DFT results

Q: What does the mean of r²SCAN and BEEF-vdW give for O2 on Ni(111), with oxygen at 3/8 ML, away from the pair?
A: The O₂ dissociation barrier is 0.00 eV, the O₂ dissociative chemisorption energy is -1.70 eV and the work function before O₂ adsorption is 6.41 eV.

Q: What does r²SCAN (VASP, relaxed) give for Ga in a void on the film side of the a-Ti₀.₅₀(Si,Ge)0.50/Si₀.₅Ge₀.₅ interface (sample 11, site 1, coordinated by 1 Ti, 3 Ge and 1 Si)?
A: The segregation energy ΔE_seg vs. bulk is -0.0863 eV, the ΔSBH for electrons is -0.0369 eV and the ΔV on dopant incorporation is 1.31 Å3.